Simulation summary

We ran r²SCAN on CdSnBi2 (Pmmn) and found that its density of states within about 0.2 eV of the Fermi energy is 0.454 states/eV per atom.
When NiAu6In2 (#12) is calculated with r²SCAN, the average distance from the Ni site to its 12 nearest neighbors is 2.873 Å.